Computed values

GaNiYb (001) (Pnma), slab thickness = 3.7 Å | r2SCAN | work function 2.68 eV
Ni8Ru (100) (I4/mmm), slab thickness = 11.2 Å | HSE06 (remark: doubtful: the cells may be in different spin or electronic states, so their differences needn't come from the stated change) | DOS within ~0.2 eV of EF 0.254 states/eV per atom | DOS spin polarization near EF -13.23 %
LaZn4 (Cmcm), (110) surface, 10.6 Å film | r2SCAN | work function 3.60 eV
BaSbSe2F (P21/c), two-dimensional structure, N = 2 layers | rVV10 (remark: doubtful) | directionally averaged hole effective mass (harmonic mean) 0.553 mₑ
ordered PdSe0.75S1.25 (P3m1) | r²SCAN+D3(BJ) | enthalpy of formation -0.32 eV/atom
PtRhScY (110) (P4mm), slab thickness = 11.7 Å | HSE06 (remark: doubtful) | DOS within ~0.2 eV of EF 0.414 states/eV per atom
stannite ZnCu2SiTe4, Se_Zn, substituted fraction x = 1/4 | r²SCAN0 | calculated widest gap in the density of states around EF 1.232 eV | calculated HOMO-LUMO gap 1.232 eV; vs expt.: undoped ZnCu2SiTe4 (stannite, I-42m): band gap = 1.47 eV (300 K, direct)
SnNi6Se2 (Cm), Ga_Sn, substituted fraction x = 1/4 | HISS | DOS within ~0.4 eV of EF 0.356 states/eV per atom
MnLi2TeO6 (C2), neutral V_O (site 2 of 3), pure-element reservoirs, 30-atom supercell | PBEsol | formation energy 2.41 eV
Mg14InGa (P4/mmm), neutral Mg vacancy (site 3 of 5), 64-atom cell | HSE06 (remark: doubtful) | DOS within ~0.4 eV of EF 0.329 states/eV per atom
Sc4SiTe3 (I4/mmm) | PBEsol | incompressibility 72 GPa
CrBa3O5 (I4/mcm), neutral V_Cr, supercell size: 36 atoms | PBEsol | net spin magnetic moment per cell 2 μ_B | largest single-site spin moment (m_max) 0.752 μ_B
NiPd2VGe2 (P21/m) | PBEsol | DOS within ~0.4 eV of EF 0.614 states/eV per atom | Hill shear modulus 50.25 GPa | E_Hill 137.6 GPa | isotropic Poisson ratio (VRH) 0.369 | longitudinal wave speed cL in a polycrystal 5.084 km s⁻¹ | polycrystalline transverse sound velocity 2.314 km s⁻¹
SrRhAl4Si2 (P4/mmm), Hg substituting for Al, 1 in 16 | PET-OMAD-S (machine-learned potential) | energy of substitution 0.89 eV
scandium oxyiodide, F_O (site 2 of 2) in a sheet, substituted fraction x = 1/8 | HSE06 (remark: doubtful) | net spin magnetic moment per cell 0.000 μ_B | largest single-site spin moment (m_max) 0.000 μ_B
HgSe (Pmmn), (100) surface, 8.7 Å film | HISS+SOC | calculated band gap 1.64 eV; vs expt.: bulk HgSe (F-43m): band gap = 0.0 eV (zero-gap material)
TiWSiC3 (11-20) (P3m1), slab thickness = 9.5 Å | HSE06 | work function 4.05 eV
ordered Zn2PBr0.5Cl0.5 (I-4) | PBEsol+D3(BJ) | volume 21.4 Å^3/atom
RuHf2Si2 (010) (C2/m), slab thickness = 8.0 Å | optB88-vdW | DOS within ~0.2 eV of EF 0.818 states/eV per atom
InAl5N3As3 (Cm) | SevenNet-0 (machine-learned potential) | incompressibility 87 GPa
Sn3In8 (110) (C2/m), slab thickness = 4.3 Å | PBEsol (remark: doubtful) | DOS within ~0.2 eV of EF 0.460 states/eV per atom
scheelite-type ScVO4 (I41/a), (101) surface, 13.2 Å film | HISS | EA 3.27 eV
Fe3B2 (101) (P4/mbm), slab thickness = 5.0 Å | PBEsol | net magnetization 1.02 μB/atom
ordered Mg0.125Cd0.5Hg0.375S (P3m1), neutral Hg_Cd (site 4 of 4), pure-element reservoirs, 48-atom supercell | LDA (remark: doubtful: it includes the strain energy of another functional's geometry) | formation energy 0.86 eV
Mn2CoAl (F-43m), Zn substituting for Mn (next to 4 Co and 4 Mn), 1 in 16 | PBEsol+DMFT | largest long-lived d-shell local moment in the paramagnetic state 3.221 μ_B | largest instantaneous d-electron local moment 3.458 μ_B
chromium monophosphide (P-6m2) | vdW-DF-cx | DOS within ~0.4 eV of EF 0.581 states/eV per atom
D022 Pd3Ta (I4/mmm), Ag_Ta, substituted fraction x = 1/9 | SOGGA11 | DOS within ~0.4 eV of EF 0.458 states/eV per atom
Pd3K3Rb3SiC5 (P3), widely separated impurity pair | mBEEF (remark: doubtful: it includes the strain energy of another functional's geometry) | E_int of the pair (< 0 for attraction) -0.562 eV
Cu4Pt2Co (010) (Immm), slab thickness = 5.4 Å | PBEsol | work function 5.01 eV
GaNbO4 (I41md), (110) surface, 4.6 Å film | HSE06 | nearest-neighbor distance averaged over all atoms 1.842 Å | height difference between the highest and lowest nuclei in the film 4.271 Å | minimum distance between any two atoms 1.817 Å
ordered In0.6Al0.4As0.2Sb0.8 (100) (I-4m2), slab thickness = 8.9 Å | WC (remark: doubtful: it includes the strain energy of another functional's geometry) | surface energy σ 0.51 J/m2
IrRu4 (P-6m2) | WC | DOS within ~0.4 eV of EF 0.841 states/eV per atom